First-principles data

formula & system & theory & remark & result \\
\hline
pristine 4H-SiC(11-20) slab after HCl adsorption at 14.9 per nm² & 1.07 nm² supercell & r2SCAN+rVV10 & a rebuilt layer, which a real surface needn't reach; from a provisional projection & mean ICOHP in the starting surface of the silicon–carbon back bonds that remain intact, surface Si subsequently bonded to 1 added Cl -8.01 eV; ICOHP_avg,after of retained Si–C back bonds for surface Si coordinated by 1 added Cl -7.23 eV \\
initially bare diamond(100), with symmetric dimers (2×1), after adsorbing 19.8 Cl per nm² & 1.01 nm² cell & r2SCAN+rVV10 & a rebuilt layer, which a real surface needn't reach; from a provisional projection; r2SCAN+rVV10's magnetism here may be an artefact & initial (pre-modification) average ICOHP of the surviving C–C back bonds of a lifted surface C that gains 1 Cl from the added atoms -11.50 eV; mean ICOHP of unbroken backbonds to C after surface modification (lifted surface C bound to 1 of the added Cl atoms) -13.70 eV \\